Calculated properties

## monoclinic Ca5SnS6 (#12)
DFT-r2SCAN results
elastic constant C44: 47.3 GPa
elastic constant C55: 47.4 GPa
elastic constant C66: 38.9 GPa
elastic constant C15: -11.8 GPa
elastic constant C25: 11.9 GPa
elastic constant C35: 0.0 GPa